DFT results

r2SCAN+rVV10 gives PtIr7 (Fm-3m) an energy width of the hyperbolic regime of 0.00 eV, a C*ab of 1, a L* of 89, a CIELAB a* of 1, a colour coordinate b* of 0.0 and a lowest plasma energy Ep over electric-field directions of 9.36 eV.
r2SCAN+rVV10 gives Sn3Te (P4/mmm) an energy width of the hyperbolic regime of 0.00 eV, a C*ab of 1, a L* of 91, a CIELAB a* of 0.00, a colour coordinate b* of -1 and a lowest plasma energy Ep over electric-field directions of 6.40 eV.
DFT (r2SCAN) gives YNi2B2C (I4/mmm) an energy width of the hyperbolic regime of 0.00 eV, a C*ab of 4, a L* of 76, a CIELAB a* of 4, a colour coordinate b* of -2 and a lowest plasma energy Ep over electric-field directions of 4.34 eV.
DFT (r2SCAN) gives Pd6SrP2 (Pa-3) an energy width of the hyperbolic regime of 0.00 eV, a C*ab of 1, a L* of 73, a CIELAB a* of 0.00, a colour coordinate b* of 1 and a lowest plasma energy Ep over electric-field directions of 1.97 eV.
DFT (r2SCAN) predicts that SnIrLa3 (Pnma) has an energy width of the hyperbolic regime of 0.00 eV, a C*ab of 6, a L* of 75, a CIELAB a* of 3, a colour coordinate b* of 5 and a lowest plasma energy Ep over electric-field directions of 1.02 eV.
DFT (r2SCAN) gives CoY2Si2 (C2/m) an energy width of the hyperbolic regime of 0.00 eV, a C*ab of 4, a L* of 73, a CIELAB a* of 1, a colour coordinate b* of 4 and a lowest plasma energy Ep over electric-field directions of 1.97 eV.
DFT (r2SCAN) gives RhSr4 (Cmce) an energy width of the hyperbolic regime of 0.00 eV, a C*ab of 5, a L* of 77, a CIELAB a* of 1, a colour coordinate b* of 5 and a lowest plasma energy Ep over electric-field directions of 2.50 eV.
r2SCAN+D4 gives AlTa8 (R-3) an energy width of the hyperbolic regime of 0.00 eV, a C*ab of 9, a L* of 78, a CIELAB a* of 5, a colour coordinate b* of 7 and a lowest plasma energy Ep over electric-field directions of 3.46 eV.
r2SCAN+rVV10 predicts that Ag11La3 (Immm) has an energy width of the hyperbolic regime of 0.00 eV, a C*ab of 9, a L* of 83, a CIELAB a* of -1, a colour coordinate b* of 9 and a lowest plasma energy Ep over electric-field directions of 3.01 eV.
DFT (r2SCAN) predicts that AuNb2Ta (Cmmm) has an energy width of the hyperbolic regime of 0.00 eV, a C*ab of 4.8, a L* of 81, a CIELAB a* of 3, a colour coordinate b* of 4 and a lowest plasma energy Ep over electric-field directions of 4.57 eV.
DFT (r2SCAN) gives Cu8Ge (I4/mmm) an energy width of the hyperbolic regime of 0.00 eV, a C*ab of 12, a L* of 85.8, a CIELAB a* of 6, a colour coordinate b* of 11 and a lowest plasma energy Ep over electric-field directions of 6.99 eV.
DFT (r2SCAN) gives Ga2Sb2Te5 (P-3m1) an energy width of the hyperbolic regime of 0.00 eV, a C*ab of 6, a L* of 84, a CIELAB a* of 3, a colour coordinate b* of -5 and a lowest plasma energy Ep over electric-field directions of 2.74 eV.
DFT (r2SCAN) gives MnMg4B10 (P6/mmm) an energy width of the hyperbolic regime of 0.00 eV, a C*ab of 4, a L* of 72.7, a CIELAB a* of -1, a colour coordinate b* of 4 and a lowest plasma energy Ep over electric-field directions of 2.04 eV.
DFT (r2SCAN) predicts that GaNi7As2 (I4/mmm) has an energy width of the hyperbolic regime of 0.00 eV, a C*ab of 11, a L* of 83, a CIELAB a* of -2, a colour coordinate b* of 11 and a lowest plasma energy Ep over electric-field directions of 3.98 eV.
DFT (r2SCAN) predicts that Ir3Ba4C5 (C2/m) has an energy width of the hyperbolic regime of 0.49 eV, a C*ab of 1, a L* of 65.4, a CIELAB a* of -1, a colour coordinate b* of 1 and a lowest plasma energy Ep over electric-field directions of 0.49 eV.
DFT (r2SCAN) predicts that Ta2Cr2C3 (R-3m) has an energy width of the hyperbolic regime of 0.00 eV, a C*ab of 10, a L* of 82.7, a CIELAB a* of 1, a colour coordinate b* of 10 and a lowest plasma energy Ep over electric-field directions of 0.75 eV.
r2SCAN+rVV10 predicts that NiMg4 (I4/m) has an energy width of the hyperbolic regime of 0.00 eV, a C*ab of 3, a L* of 88, a CIELAB a* of -3, a colour coordinate b* of -2 and a lowest plasma energy Ep over electric-field directions of 4.94 eV.
DFT (r2SCAN) predicts that TaNiGe (Pnma) has an energy width of the hyperbolic regime of 0.00 eV, a C*ab of 1, a L* of 75, a CIELAB a* of 1, a colour coordinate b* of 1 and a lowest plasma energy Ep over electric-field directions of 2.65 eV.
DFT (r2SCAN) predicts that RhNb5Ta6 (Immm) has an energy width of the hyperbolic regime of 0.00 eV, a C*ab of 5, a L* of 81, a CIELAB a* of 2, a colour coordinate b* of 4 and a lowest plasma energy Ep over electric-field directions of 5.53 eV.
r2SCAN+rVV10 predicts that Cu7Ag3 (P4/mmm) has an energy width of the hyperbolic regime of 0.00 eV, a C*ab of 9, a L* of 89, a CIELAB a* of 2, a colour coordinate b* of 9 and a lowest plasma energy Ep over electric-field directions of 8.19 eV.
r2SCAN+rVV10 gives Ga2Bi2Se5 (P-3m1) an energy width of the hyperbolic regime of 0.00 eV, a C*ab of 5, a L* of 78, a CIELAB a* of -4, a colour coordinate b* of 3 and a planar-surface αs of 52 %.
r2SCAN+rVV10 gives Sc4SbS2 (Cmcm) an energy width of the hyperbolic regime of 0.00 eV, a C*ab of 12, a L* of 72, a CIELAB a* of -1, a colour coordinate b* of 12 and a lowest plasma energy Ep over electric-field directions of 1.82 eV.
DFT (r2SCAN) gives Ta3HfC2 (P-3m1) an energy width of the hyperbolic regime of 0.00 eV, a C*ab of 3, a L* of 74, a CIELAB a* of 1, a colour coordinate b* of 3 and a lowest plasma energy Ep over electric-field directions of 2.84 eV.
r2SCAN+rVV10 gives VTaC (P2/m) an energy width of the hyperbolic regime of 0.00 eV, a C*ab of 1, a L* of 77, a CIELAB a* of 0.00, a colour coordinate b* of 1 and a lowest plasma energy Ep over electric-field directions of 3.21 eV.
DFT (r2SCAN) gives In4Rh2Hf5 (Pbam) an energy width of the hyperbolic regime of 0.05 eV, a C*ab of 3, a L* of 79, a CIELAB a* of 0.00, a colour coordinate b* of 3 and a lowest plasma energy Ep over electric-field directions of 1.09 eV.
r2SCAN+rVV10 gives PaN (Fm-3m) an energy width of the hyperbolic regime of 0.00 eV, a C*ab of 28, a L* of 75.6, a CIELAB a* of 3, a colour coordinate b* of 28 and a lowest plasma energy Ep over electric-field directions of 4.72 eV.
DFT (r2SCAN) predicts that Mn6Si2B (P-62m) has an energy width of the hyperbolic regime of 0.00 eV, a C*ab of 6, a L* of 76.7, a CIELAB a* of 1, a colour coordinate b* of 6 and a lowest plasma energy Ep over electric-field directions of 3.06 eV.
DFT (r2SCAN) gives AlMoB MAB phase an energy width of the hyperbolic regime of 0.04 eV, a C*ab of 5, a L* of 73, a CIELAB a* of -1, a colour coordinate b* of -4 and a lowest plasma energy Ep over electric-field directions of 1.77 eV.
DFT (r2SCAN) gives Sn5SbTe4 (I4/mmm) an energy width of the hyperbolic regime of 0.00 eV, a C*ab of 4, a L* of 88, a CIELAB a* of 4, a colour coordinate b* of -1 and a lowest plasma energy Ep over electric-field directions of 2.39 eV.
DFT (r2SCAN) gives La4CO3 (Cmmm) an energy width of the hyperbolic regime of 0.00 eV, a C*ab of 17, a L* of 56.7, a CIELAB a* of -2, a colour coordinate b* of 17 and a lowest plasma energy Ep over electric-field directions of 4.63 eV.
DFT (r2SCAN) predicts that Fe4Zr3Si4 (Immm) has an energy width of the hyperbolic regime of 0.00 eV, a C*ab of 3, a L* of 76, a CIELAB a* of 0.00, a colour coordinate b* of 3 and a lowest plasma energy Ep over electric-field directions of 1.38 eV.
r2SCAN+rVV10 gives AuCa (Cmcm) an energy width of the hyperbolic regime of 0.00 eV, a C*ab of 15, a L* of 74, a CIELAB a* of 13, a colour coordinate b* of 7 and a lowest plasma energy Ep over electric-field directions of 4.12 eV.